Calculated properties

Al(C2H5)2(hfac) adsorbed on Al/Cu-terminated η2-CuAl(001) (axes b < c < a), hfac: hexafluoroacetylacetonate by optB88-vdW//rev-vdW-DF2 (remark: the same calculation in rev-vdW-DF2 missed its lab check on binding energies) -> adsorption free energy in the harmonic approximation at 200 °C and 10 Pa -1.58 eV, adsorption free energy in the harmonic approximation at 300 °C and 10 Pa -1.24 eV, adsorption free energy in the harmonic approximation at 400 °C and 10 Pa -0.91 eV
ring fragment cyclo[C(CHCH3)CHCHCHCH] adsorbed on the Al-terminated Ni2Al3(10-11) facet by rev-vdW-DF2 (remark: this method missed its lab check on binding energies) -> adsorption free energy in the harmonic approximation at 200 °C and 10 Pa -1.46 eV, adsorption free energy in the harmonic approximation at 300 °C and 10 Pa -1.17 eV, adsorption free energy in the harmonic approximation at 400 °C and 10 Pa -0.89 eV
Ni(PF3)4 on the Al/Ni-terminated (110) surface of NiAl by r2SCAN+rVV10//rev-vdW-DF2 (remark: the same calculation in rev-vdW-DF2 missed its lab check on binding energies) -> adsorption free energy in the harmonic approximation at 200 °C and 10 Pa 0.80 eV, adsorption free energy in the harmonic approximation at 300 °C and 10 Pa 1.06 eV, adsorption free energy in the harmonic approximation at 400 °C and 10 Pa 1.32 eV
Al(Me-amd)Cl2* on Al-terminated RuAl(100), Me-amd: N,N'-dimethylacetamidinate by rev-vdW-DF2 (remark: this method missed its lab check on binding energies) -> adsorption free energy in the harmonic approximation at 400 °C and 10 Pa -0.12 eV
HF adsorbate on Al/Cu-terminated θ-phase CuAl2(101) by rev-vdW-DF2 (remark: this method missed its lab check on binding energies) -> adsorption free energy in the harmonic approximation at 200 °C and 10 Pa 0.68 eV, adsorption free energy in the harmonic approximation at 300 °C and 10 Pa 0.87 eV, adsorption free energy in the harmonic approximation at 400 °C and 10 Pa 1.06 eV